Calculated properties

compound & symmetry & theory & mean interband ε2 from 800 to 2500 nm \\
\hline
Mg3Ir2P2 & Cmcm & r2SCAN meta-GGA & 29 \\
FeNi$_2$RhN (iron nickel rhodium nitride) & P4/mmm, no. 123 & r2SCAN meta-GGA & 34 \\